{"compound": "Sr2SiO4", "space_group": "Fddd", "system": "(010) surface, 12.7 Å film", "method": "HSE", "mean distance to the nearest neighbour [Å]": 1.858, "distance between the film's outermost nuclei [Å]": 12.00, "shortest distance between two atoms [Å]": 1.619}
{"compound": "MnS (manganese sulfide)", "space_group": "I-4m2, tetragonal", "method": "r²SCAN", "calculated widest gap near the Fermi level [eV]": 2.145, "calculated gap between filled and empty levels [eV]": 2.145}
{"compound": "PtPd9Sn2 intermetallic", "space_group": "P4/mmm, tetragonal", "system": "point defect Pb(Sn), 1 in 8", "method": "HSE", "density of states within about 0.4 eV of the Fermi level [states/eV per atom]": 0.538}
{"compound": "chalcopyrite CdSiAs2", "space_group": "I-42d, tetragonal", "system": "point defect Mn(Si), 10% Mn", "method": "r²SCAN", "lattice constant a [Å]": 5.910, "lattice constant c [Å]": 11.03, "mean distance from the doped site to its 4 nearest neighbours [Å]": 2.426, "change in volume per atom [%]": 0.522}
{"compound": "SrAuZnGa2 intermetallic", "space_group": "I-4m2, tetragonal", "system": "point defect H(i)⁰, 25-atom cell, from the pure elements", "method": "HSE", "remark": "doubtful: it includes the strain energy of another functional's geometry", "formation energy [eV]": 0.2}
{"compound": "Ba2Pd4ZnAs3 (barium palladium zinc arsenide)", "space_group": "P-4m2, tetragonal", "system": "point defect Au(Pd) (site 2 of 3), 1 in 16", "method": "r²SCAN", "density of states within about 0.4 eV of the Fermi level [states/eV per atom]": 0.457}
{"compound": "Na3LiCa2N2I2", "space_group": "Fmmm, orthorhombic", "method": "GGA-PBEsol", "calculated gap between filled and empty levels [eV]": 0.101, "calculated widest gap near the Fermi level [eV]": 0.217}
{"compound": "TiCo8 intermetallic", "space_group": "C2/m, monoclinic", "method": "r²SCAN", "remark": "doubtful", "density of states within about 0.4 eV of the Fermi level [states/eV per atom]": 0.784, "spin polarisation near the Fermi level [%]": -66.00, "largest spin moment on one atom [μB]": 1.740}
{"compound": "In2Ga2Al3N7 (indium gallium aluminum nitride)", "space_group": "R3m, rhombohedral", "system": "point defect Vac(In)⁰ (site 1 of 2), 42-atom cell", "method": "r²SCAN", "mean outward shift of the defect site's first shell of neighbours [Å]": 0.032, "largest shift of a host atom [Å]": 0.188}
{"compound": "ScTaO4 (scandium tantalum oxide)", "space_group": "Pmn2_1, orthorhombic", "system": "(100)-oriented surface, 5.9 Å film", "method": "rMS-RPBEl", "remark": "doubtful: it includes the strain energy of another functional's geometry", "surface energy [J/m2]": 0.4}
{"compound": "NbPd2 intermetallic", "space_group": "I4/mmm, tetragonal", "method": "r²SCAN+D3(BJ)", "volume [Å³/atom]": 16}
{"compound": "BaCaF2 (barium calcium fluoride)", "space_group": "R-3m, rhombohedral", "system": "(11-20)-oriented surface, 10.9 Å film", "method": "r²SCAN", "work function [eV]": 2.1}
{"compound": "RbLuO2 (rubidium lutetium oxide)", "space_group": "P6_3/mmc, hexagonal", "system": "point defect Vac(Rb)⁰, 32-atom cell", "method": "TASK", "calculated widest gap near the Fermi level [eV]": 5.563, "calculated gap between filled and empty levels [eV]": 0.000}
{"compound": "MgHg3S3Se", "space_group": "R3m, rhombohedral", "system": "(11-20)-oriented surface, 4.2 Å film", "method": "GGA-PBEsol", "electron affinity [eV]": 4.1}
{"compound": "Pt3Ag2 intermetallic", "space_group": "I4/mmm, tetragonal", "system": "(101)-oriented surface, 8.3 Å film", "method": "HSE", "calculated band gap [eV]": 0.0}
{"compound": "ScAuSi", "space_group": "P-6m2", "system": "neutral O interstitial, 24-atom cell", "method": "r²SCAN", "remark": "doubtful: the average over energy may be far from the value at the Fermi level itself, and can even change the other way", "density of states within about 0.4 eV of the Fermi level [states/eV per atom]": 0.378}